Task: estimate the PBEsol result for the step along [1-10] on the (110) surface of Cu (Fm-3m) (unreconstructed, one layer high, from the vicinal (7 7 -1) surface with terraces 12.5 Å wide, mean over the Cu atoms with 11 neighbours within 3.03 Å).
Answer: outward displacement from the bulk site (normal to the vicinal surface) 0.03 Å, mean change in its bond lengths from the bulk -0.4 % and centre of its occupied d states (relative to the Fermi level) -2.82 eV

Task: estimate the PBEsol result for the [1-10]-oriented step edge on the (110) face of cubic Al1 Ni1 (Pm-3m, cubic) (stepped (3 3 -1) surface, terraces 8.6 Å across, non-reconstructed one-layer step, edge termination of second-lowest PBEsol formation energy with chemical potentials halfway between their limits, most undercoordinated atom Ni (7 neighbors), depleted in Al by 0.5 atoms per repeat length relative to bulk and terraces, values for the Al with 9 neighbors inside a 2.98 Å radius).
Answer: outward displacement from the bulk site (normal to the vicinal surface) 0.01 Å and mean change in its bond lengths from the bulk -0.1 %

Task: estimate the PBEsol result for the [010]-oriented step edge on the (100) face of cubic Mo (Im-3m, cubic) (Mo atom coordinated by 11 atoms within 3.25 Å, non-reconstructed (901) vicinal with single-height steps separating terraces of width 14.1 Å).
Answer: outward displacement from the bulk site (normal to the vicinal surface) 0.02 Å, mean change in its bond lengths from the bulk -1.1 % and centre of its occupied d states (relative to the Fermi level) -2.46 eV